Compound	System	Functional	Remark	Energy relative to the polar form [meV per 5-atom cell]
monolayer In₂S₃ in the α-In₂Se₃ structure	in a form with sixfold metals and the middle anion centred (AbCaB), on the polar form's lattice	DFT-PBEsol	not checked against measurements	15.71
two-dimensional α-type In₂Se₃ monolayer	at -1% biaxial strain, in a form with sixfold metals and the middle anion centred (AbCaB), on the polar form's lattice	DFT-r2SCAN	not checked against measurements	111.47
monolayer Ga₂S₃ in the α-In₂Se₃ structure	in a form with sixfold metals and the middle anion moved along a lattice vector, on the polar form's lattice	DFT-r2SCAN	not checked against measurements	75.21
monolayer Ga₂Se₃ in the α-In₂Se₃ structure	at +2% biaxial strain, in a form with sixfold metals and the middle anion moved along a lattice vector, on the polar form's lattice	DFT (LDA)	not checked against measurements	64.95